Computed values

compound; space group; system; theory; strain energy [meV atom⁻¹]; σ (uniaxial, tension positive) [GPa]
baddeleyite-type HfO2; -; +1.5% strain applied along the [100] axis; SevenNet-l3i5 (machine-learned potential); 1.853; 3.447
CrW2CN2; Amm2; +0.5% uniaxial strain along [100]; PET-OMat-S (machine-learned potential); 0.558; 3.671